According to r2SCAN meta-GGA, a C dopant on an O site complexed with an As dopant on a Si site (CO–AsSi) in α-quartz SiO₂ (space group P3₂21) (charge 0, C1 symmetry, atom: the defect's C, with 1 O, 1 Si and 1 As as neighbours) has a single-atom spring constant k_max along the stiffest direction with all other atoms clamped of 48.3 eV/Å², an on-site force constant along the intermediate principal axis (all other atoms fixed) of 33.1 eV/Å² and an on-site force constant along the softest direction (all other atoms fixed) of 7.19 eV/Å².
At the r2SCAN meta-GGA level, B at a substitutional site complexed with Al at a substitutional site (BSi–AlSi) in diamond cubic Si (space group Fd3̄m) (charge -1, C3v symmetry, atom: the defect's B, with 3 Si and 1 Al as neighbours) (remark: a nearby empty level may soften the modes too much) shows a single-atom spring constant k_max along the stiffest direction with all other atoms clamped of 14.2 eV/Å², an on-site force constant along the intermediate principal axis (all other atoms fixed) of 13.6 eV/Å² and an on-site force constant along the softest direction (all other atoms fixed) of 8.06 eV/Å².
According to r2SCAN meta-GGA, B on Hf's site in monoclinic HfO2 (space group P21/c) (charge 0, C1 symmetry, atom: the defect's B, with 3 O and 1 Hf as neighbours) has a single-atom spring constant k_max along the stiffest direction with all other atoms clamped of 52.2 eV/Å², an on-site force constant along the intermediate principal axis (all other atoms fixed) of 38.5 eV/Å² and an on-site force constant along the softest direction (all other atoms fixed) of 16.5 eV/Å².
According to r2SCAN meta-GGA, H at an interstitial site complexed with an Al dopant on a Si site (Hᵢ–Al_Si) in 4H-SiC (4H polytype, charge 0, Cs symmetry, atom: the defect's Al, with 1 H and 3 C as neighbours) has a single-atom spring constant k_max along the stiffest direction with all other atoms clamped of 27.0 eV/Å², an on-site force constant along the intermediate principal axis (all other atoms fixed) of 24.9 eV/Å² and an on-site force constant along the softest direction (all other atoms fixed) of 8.60 eV/Å².